DFT results

Nb3CN2(001) (Immm), 9.4 Å film by DFT-r2SCAN → mean density of states in a window of roughly ±0.2 eV centred on EF 0.454 states/eV per atom
Ta4W5 (I4/mmm), V substituting for W (next to 8 W), 1 in 15 by DFT (LDA) (remark: doubtful: it includes the strain energy of another functional's geometry) → energy of substitution 0.24 eV
Sr2NiCuSb2 (P-6m2), Co substituting for Ni, 1 in 4 by AM05 → degree of spin polarisation around EF -22.95 %, net magnetic moment of the simulation cell (spin only) 1.482 μ_B, max. atomic spin moment ms 1.286 μ_B
CoCu4 (R-3m), (10-11) surface, 8.6 Å film by DFT-PBEsol → surface energy γ 2.08 J m-2
AuI (C2/m), sheet, 4 layers by sX-LDA → EA 3.74 eV
V7Ni (I4/mmm), Cu substituting for Ni, 1 in 4 by DFT-r2SCAN → energy of substitution 0.83 eV
HfS2Cl2 (C2/m), two-dimensional crystal, 1 layer by optB86b-vdW → E_vac − E_VBM 6.24 eV
germanium-III, Re_Ge (site 1 of 2), 1 in 48 by DFT-HSE06 (remark: doubtful) → energy of substitution 3.33 eV
TiNb2 (I4/mmm) by DFT-HSE06 → mean density of states in a window of roughly ±0.4 eV centred on EF 1.302 states/eV per atom
BaAu2InBi (I-4m2), Ga_In, 1 in 5 by r2SCAN+SOC → energy of substitution 0.27 eV
ZrCu3 (C2/m), neutral Cu-on-Zr antisite (20-fold site), 36-atom cell by DFT-HSE06 → mean density of states in a window of roughly ±0.4 eV centred on EF 0.605 states/eV per atom
Ti2TaGe6 (C222) by HSE03 → calculated bandgap energy 0.00 eV
RbLiH2Br2Cl2 (C2) by DFT-HSE06 → directional harmonic mean hole mass ⟨1/mh*⟩⁻¹ 1.730 m_e, formation energy referenced to the I222 phases of RbLiH2Cl4 and RbLiH2Br4 -13.48 meV atom⁻¹
ScZr2Au6(100) (C2/m), 8.6 Å film by r2SCAN+SOC → work function Φ 3.79 eV
HBiSe2O6 (Cmc21), two-dimensional crystal, 1 layer by SevenNet-l3i5+D3(BJ) (machine-learned potential) → formation energy -0.93 eV atom⁻¹
Sc8Ta (I4/mmm), (001) surface, 9.0 Å film by HSE03 → work function Φ 3.15 eV